C12H10Cl3P (C2/c)
functional: r²SCAN+rVV10 shifted to the HSE06 gap
refractive index at 589 nm normal to the ab plane: 1.80
refractive index along the b axis at 589 nm: 1.91
refractive index na at 589 nm: 1.98

scheelite-type calcium chromate
functional: HSE06
theoretical minimum vertical gap between the valence and conduction bands: 3.65 eV
theoretical band-gap energy (incl. SOC): 3.58 eV

Pd5Pt2Ga3 (C2/m)
functional: r2SCAN
ε″ (interband, 3 eV): 12
ε″ (interband, 5 eV): 6.7

Ca2Pt4Zn3Ge (P-4m2)
functional: r2SCAN
unsigned quadrupole coupling constant (QCC) of Ge: 6.26 MHz
highest nuclear quadrupole resonance frequency of germanium: 1.04 MHz

La3ZnGe3 (Imm2)
functional: r2SCAN
remark: metallic, and in good metals electrons carry most of the heat
bulk modulus divided by modulus of rigidity: 1.53
longitudinal elastic wave velocity (vl): 4.43 km s⁻¹
shear-wave speed cs: 2.62 km s⁻¹
mean sound velocity vm: 2.90 km s⁻¹
Debye temperature θD: 294 K
glass limit of κ_lat: 0.62 W/mK

Mg14HfAl (Amm2)
functional: r2SCAN
PDOS(EF) of hafnium 5d orbitals per eV per atom of Hf: 1.57
PDOS(EF) of aluminum 3p orbitals per eV per atom of Al: 0.33

Ni3Zn2Sb (P-3m1)
functional: r2SCAN
interband ε2 averaged over 800–2500 nm: 14

CaCu2ZnAl (Imm2)
functional: r2SCAN
reflectance (λ = 450 nm): 65 %
reflectance (λ = 550 nm): 79 %
reflectance (λ = 633 nm): 77 %
reflectance (λ = 650 nm): 77 %

CsAcPdO3 (C2/m)
functional: r2SCAN
mean Bader basin volume V_Bader of Cs: 32.6 Å³
mean Bader basin volume V_Bader of Pd: 17.6 Å³
mean Bader basin volume V_Bader of Ac: 21.4 Å³
mean Bader basin volume V_Bader of O: 13.9 Å³

La2Ni16Ga (R3m)
functional: r2SCAN
mean Bader basin volume V_Bader of La: 18.9 Å³
mean Bader basin volume V_Bader of Ni: 12.2 Å³
mean Bader basin volume V_Bader of Ga: 11.9 Å³

CdNpBr6 (C2/m)
functional: r²SCAN+rVV10
Cd 4d orbital occupancy per atom: 10
VBM-referenced center of mass of the occupied Cd 4d partial DOS: -7.58 eV
Np 6d orbital occupancy per atom: 2.2
Np 5f orbital occupancy per atom: 3.9
VBM-referenced center of mass of the occupied Np 5f partial DOS: -0.67 eV
Br 4p orbital occupancy per atom: 5.3

LaAu2AlSi (P4/nmm)
functional: r2SCAN
volume: 20.1 Å³ per atom